GeO (space group P4/nmm), under 0.5 GPa by LDA -> volume 13 A^3/atom